Simulation summary

[HSE06] GeAs4STe6 (space group P-3m1, #164): conduction-band effective mass = 0.17 m₀
[MS-PBEl] WCo3Al2 (space group P4/mmm, #123), (001) biaxial strain, ε = -0.75%: volume per atom = 11.7 A^3/atom